Computed values

Calculations on MnFeBO4 in Pnma with PBE+U yield a lattice constant a of 9.654 Å, a unit-cell edge length b of 3.196 Å and a c lattice constant of 9.541 Å. With DFT-r2SCAN, we obtain for face-centered cubic Al (external pressure of 4 GPa) a lattice constant a of 3.938 Å, a crystallographic density D_x of 2.935 g/cm³, an average nearest-neighbor distance of 2.784 Å, a shortest Al–neighbor distance in the first coordination shell of 2.784 Å, a maximum first-shell bond length around aluminum of 2.784 Å and a volume change of -3.819 %. Measurements on Al (Fm-3m) at ambient pressure find a = 4.05 Å. Measurements on Al (fcc, Fm-3m) at ambient pressure find a density of 2.71 g/cm³ (293 K).